Task: estimate the PET-OMAD-S (machine-learned potential) result for the point defect Ga_Al (site 6 of 6) in Al6N2P3As (Cm) (1 of 18 replaced).
Answer: substitution energy E_sub 0.7 eV

Task: estimate the rSCAN result for the point defect Sc_Ga in SC16 GaAs (1 of 16 replaced) (remark: doubtful: it includes the strain energy of another functional's geometry).
Answer: substitution energy E_sub -1.2 eV

Q: What does rVV10 give for the point defect Cu_Mg (next to 4 Ir, 4 Mg and 3 Si) in ordered Mg1.5Zn0.5IrSi (P3m1) (1 of 12 replaced) (remark: doubtful: it includes the strain energy of another functional's geometry)?
A: The substitution energy E_sub is 0.6 eV.

Q: What does HSE06 hybrid DFT give for Al substituting for Ge in CrCoGe (P63/mmc) (1 in 12) (remark: doubtful)?
A: The substitution energy E_sub is -1.0 eV.

Task: estimate the GGA-PBEsol result for the point defect Fe_In (site 4 of 4) in In2BAs3 (P3m1) (1 of 16 replaced).
Answer: substitution energy E_sub 0.7 eV

Task: estimate the PET-MAD-S 1.6 (machine-learned potential) result for the point defect Pd_Rh (next to 8 In and 6 Rh) in Rh5AuIn4 (P4/mmm) (1 of 20 replaced).
Answer: substitution energy E_sub -0.2 eV

Task: estimate the r2SCAN meta-GGA result for the point defect Al_Pt in Zr4PtCu (P4/mmm) (1 of 4 replaced).
Answer: substitution energy E_sub 1.8 eV

Task: estimate the HSE06 hybrid DFT result for the point defect Al_Pt in half-Heusler YbPtBi (1 of 16 replaced) (remark: doubtful: it includes the strain energy of another functional's geometry).
Answer: substitution energy E_sub 1.0 eV

Q: What does r2SCAN meta-GGA give for Cr substituting for Cu in infinite-layer SrCuO2 (P4/mmm) (1 in 8) (remark: doubtful: the cells may be in different spin or electronic states, so their differences needn't come from the stated change)?
A: The substitution energy E_sub is -2.4 eV.

Q: What does HSE06 hybrid DFT give for the point defect P_As in BaNbNiAs2 (I-4m2) (1 of 10 replaced)?
A: The substitution energy E_sub is -0.3 eV.

Q: What does r2SCAN meta-GGA give for V substituting for Nb in TaNb2Mo3 (P4/mmm) (1 in 8)?
A: The substitution energy E_sub is 0.2 eV.

Task: estimate the GAM result for the point defect Br_Se in ordered Cd0.5Hg0.5Se (I-42d) (1 of 16 replaced).
Answer: substitution energy E_sub -0.5 eV

Task: estimate the r2SCAN meta-GGA result for the point defect Na_Mg in MgMoF5 (C2/c) (1 of 4 replaced) (remark: not the ground state).
Answer: substitution energy E_sub 1.8 eV

Q: What does r2SCAN+D3(BJ)+SOC give for the point defect Te_Sb (site 1 of 3) in ordered AlP0.25As0.375Sb0.375 (Cm) (1 of 12 replaced) (remark: doubtful: it includes the strain energy of another functional's geometry)?
A: The substitution energy E_sub is 0.3 eV.

Q: What does MS-PBEl give for Au substituting for Mg in MgBi2O6 (P42/mnm) (1 in 4) (remark: doubtful: it includes the strain energy of another functional's geometry)?
A: The substitution energy E_sub is 6.4 eV.

Task: estimate the SCAN+rVV10 result for the point defect Li_Mg (site 3 of 5) in Mg15Sc (P-6m2) (1 of 45 replaced) (remark: doubtful: it includes the strain energy of another functional's geometry).
Answer: substitution energy E_sub 0.0 eV

Q: What does HSE06 hybrid DFT give for the point defect Se_Sb (site 5 of 5) in Ga5AlPSb5 (P1) (1 of 10 replaced) (remark: doubtful: it includes the strain energy of another functional's geometry)?
A: The substitution energy E_sub is -0.1 eV.

Q: What does HSE06 hybrid DFT give for Pb substituting for Ga (site 1 of 3) in Y2RhNi3Ga4 (C222) (1 in 12) (remark: doubtful: it includes the strain energy of another functional's geometry)?
A: The substitution energy E_sub is 1.1 eV.

Task: estimate the HSE06 hybrid DFT result for the point defect Si_Bi in BGO (Bi4Ge3O12) (1 of 8 replaced).
Answer: substitution energy E_sub -1.0 eV

Q: What does PET-OMAD-S (machine-learned potential) give for the point defect Cu_Nb in NbO (Pm-3m) (1 of 12 replaced)?
A: The substitution energy E_sub is 2.5 eV.

Q: What does r2SCAN+D3(BJ)-ATM give for the point defect Nb_Sc in ScZrRuIn (P4mm) (1 of 8 replaced)?
A: The substitution energy E_sub is 1.7 eV.

Task: estimate the vdW-DF2 result for the point defect Te_S (2-fold site) in PdGeS2Se (C2/m) (1 of 12 replaced) (remark: doubtful: it includes the strain energy of another functional's geometry).
Answer: substitution energy E_sub 0.7 eV

Task: estimate the r2SCAN-L result for the point defect N_B in CrB4 (Immm) (1 of 24 replaced) (remark: doubtful: it includes the strain energy of another functional's geometry).
Answer: substitution energy E_sub 2.4 eV

Task: estimate the PET-OMAD-S (machine-learned potential) result for the point defect Pd_Ag (site 2 of 4) in Ag9Ga2Sn (P4/mmm) (1 of 18 replaced).
Answer: substitution energy E_sub -0.7 eV